Calculated properties

bare Ir(111) versus methylated amorphous SiO2 (a model of SiOCH), with 2.8 Si-CH3 and 1.4 OH per nm², initial uptake of bis(ethylcyclopentadienyl)ruthenium with no inhibitor, precursor at 10 Pa by transition-state theory on rev-vdW-DF2//r2SCAN+rVV10 (no better than guessing on published processes) (remark: this method missed its lab check on sticking probabilities; first steps on ideal surfaces, not a film's selectivity; one patch of a glass that a learned potential made; the limits are for a further step that takes 1 s or no time; the slab may have a lower form; this approach missed its lab check on selectivity; uptake on Ir(111) may be too high; uptake on SiOCH may be too high) => minimum log10 ratio of the uptake rate on Ir(111) to that on SiOCH at 150 °C 19.1, maximum log10 ratio of uptake rates, Ir(111) over SiOCH, at 150 °C (upper bound) 22.0